{"compound": "gallium nitride", "system": "H-As pair (H_i–As_N), defect charge of -1", "method": "r²SCAN", "Q_Ga (Bader, single atom at r = 4.4 Å from the defect centre) [e]": 1.61}
{"compound": "wurtzite GaN with Ca on 12.5% of the cation sites and Hf on 12.5% of the cation sites", "system": "stress-free, one quasi-random Ga36Ca6Hf6N48 cell, uniform polarization reversal through the layered hexagonal structure", "method": "HSE06 on r2SCAN+rVV10 geometries", "computed bandgap energy (at the transition state) [eV]": 2.28}
{"compound": "Gd/Ta co-substituted Pca2₁ HfO2 (Gd on 12.5% of cation sites, Ta on 12.5% of cation sites)", "system": "fully relaxed, single Hf24Gd4Ta4O64 SQS", "method": "r2SCAN+rVV10", "remark": "not checked against measurements", "⟨ε∞⟩": 4.81}
{"compound": "wurtzite CoO(0001) with 5.7 bridging OH per nm² (a model of cobalt's native oxide)", "system": "reaction MoCl5 → MoCl4* + Cl* at a full inhibitor layer of acetylacetone (enol) (bound by Hacac + OH* → C5H7O2* + H2O; 2.8 per nm²), 1.40 nm² cell", "method": "HSE06-D3(BJ)//r2SCAN+rVV10", "remark": "not checked against measurements; its electronic state is in doubt; other bonds change too", "ΔE_rxn (separated reactants → adsorbed products) [eV]": -2.44}
{"compound": "electron-impact dissociative attachment of LuF2 gas forming LuF and F⁻", "method": "r2SCAN-D4//ωB97X-D3(BJ)", "remark": "not checked against measurements", "thermochemical threshold at 0 K [eV]": 2.90}
{"compound": "Gd-doped wurtzite AlN with Gd on 33.3% of cation sites", "system": "(0001) film, εxx = εyy = -2%, single SQS cell (Al32Gd16N48)", "method": "LDA", "remark": "not checked against measurements", "c-axis longitudinal acoustic velocity with piezoelectric stiffening [km s⁻¹]": 6.98}
{"compound": "amorphous HfO2 surface bearing 6.7 OH groups per nm²", "system": "reaction O-H* + EtI → O-C2H5* + HI (EtI = iodoethane), 1.19 nm² supercell, gas pressure 10 Pa", "method": "transition-state theory on HSE06-D3(BJ)//r2SCAN+rVV10", "remark": "not checked against measurements; one patch of a glass that a learned potential made", "kB T² d ln k_des/dT for the gaseous product at 250 °C [eV]": 0.51, "log10 of the desorption rate constant of the gaseous product in s⁻¹ at 250 °C": 10.2}
{"compound": "hexafluoroacetylacetone (enol) adsorbed on bare Si(100), with buckled dimers (p(2×2))", "system": "coverage 0.85 per nm², intact", "method": "r2SCAN+rVV10", "remark": "this method missed its lab check", "energy of adsorption, negative when adsorption is favorable [eV]": -3.10}
{"compound": "zinc-blende boron phosphide", "system": "F incorporated on the P sublattice (FP), q = +1, S = 1/2, F relaxed off-site, no electron-phonon scattering, defect density 1e20 cm⁻³", "method": "r2SCAN + T-matrix and Boltzmann transport", "remark": "this method missed its lab check on dopants that give free carriers; leaves out scattering by the defect's spin or reorientation", "lattice thermal conductivity at 300 K with defect scattering from the mass difference only [W/m·K]": 408, "κL (300 K, defect IFC perturbation only) [W/m·K]": 125}
{"compound": "gaseous CF2ClI⁺", "system": "doublet, cation of: chlorodifluoroiodomethane", "method": "ωB97X-D3(BJ)", "Hirshfeld spin population on the Cl atom": 0.15, "Hirshfeld spin population on the I atom": 0.85}
{"compound": "reactant complex of the gas-phase ligand exchange MoCp(CO)2(NO) + AlH3 → MoH(CO)2(NO) + AlH2Cp", "system": "multiplicity: singlet", "method": "ωB97X-D3(BJ)", "Al-C bond distance (bond that forms during the reaction) [Å]": 3.99, "Al–C Mayer BO (bond made in the reaction)": 0.00}
{"compound": "clean Mo(110)", "system": "band of the symmetric Mo-N stretch of NH2 bonded to two Mo (mixed with the skeletal bend at Mo bonded to 10 Mo and N; one mode per cell) at the reacting site after the step NH3 → NH2* + H* (NH3 dissociates at a bond to H), 1.1 nm² per periodic cell", "method": "rev-vdW-DF2", "remark": "such values missed their lab check in r2SCAN+rVV10; the product may have lower forms", "harm. freq. [cm-1]": 508}
{"compound": "perovskite SrTiO3 with 1 Sr replaced by Ba in a supercell of 4 formula units", "system": "(001) film at -3% biaxial strain, space group Cmm2, pseudocubic axes a ≤ b", "method": "LDA", "remark": "the same calculation in PBEsol on the r2SCAN+rVV10 structure missed its lab check; for one orientation of the dopants", "clamped-ion permittivity ε∞,a": 6.31, "high-frequency dielectric constant along b": 6.24, "ε∞ along c": 5.57}
{"compound": "Rh(cyclo[CCH2CH2CHCHCH2CH2CH])Cp adsorbed on Rh(211)", "method": "optB88-vdW//rev-vdW-DF2", "remark": "the same calculation in rev-vdW-DF2 missed its lab check; some starts fell apart, so it may be short-lived", "formation energy, ΔE_form, using solid Rh, CH4 gas and H2 gas as references [eV]": 9.87}
{"compound": "amorphous Ta2O5 with 4.7 OH per nm²", "system": "reaction O-[C5H13O2Si]* + Ru(EtCp)2 → O-Ru(EtCp)* + [C5H13O2Si]EtCp (Ru(EtCp)2 = bis(ethylcyclopentadienyl)ruthenium) at a full inhibitor layer of trimethoxy(propyl)silane (bound by Si(nPr)(OMe)3 + H* → SiC5H13O2* + CH4O; 1.6 per nm²), 1.27 nm² cell", "method": "optB88-vdW//r2SCAN+rVV10", "remark": "not checked against measurements; one patch of a glass that a learned potential made; the slab has a lower form", "reaction energy between isolated reactants and isolated products [eV]": 4.01}
{"compound": "clean Ru(0001)", "system": "surface Ru atom (bonded to 9 Ru, and to N and C of the adsorbate; 0.1 Å above the adsorbate-free surface's top heavy atom; one of 2 alike) beside intact adsorbed 1,2,4-triazole, surface coverage 0.99 nm⁻²", "method": "r2SCAN ΔSCF on r2SCAN+rVV10 geometries", "remark": "its lab check passed, but had no case like this", "Ru 3d5/2 binding energy (referenced to the Fermi level, calibrated to one measured line) [eV]": 279.74, "Ru 3d5/2 CLS relative to the substrate component [eV]": -0.26, "initial-state part of BE(Ru 3d5/2) − BE(substrate Ru 3d5/2) [eV]": -0.23, "final-state term of ΔEB(Ru 3d5/2) relative to the substrate peak [eV]": -0.03}